Simulation summary

According to GGA-PBE, SrAl₂HfO₆ (P4/mmm) (remark: without LO-TO splitting) has a highest optical phonon frequency at Γ of 834 cm⁻¹. According to PBE+D3(BJ), ordered In₀.₇₅Ga₀.₂₅Te₀.₂₅Se₀.₇₅ (Cm) (uniaxially strained by -1% along [001]) has a reciprocal of the direction-averaged inverse hole effective mass of 0.131 m_e, a strain energy per atom of 0.588 meV/atom and a uniaxial tensile stress (negative in compression) of -0.551 GPa.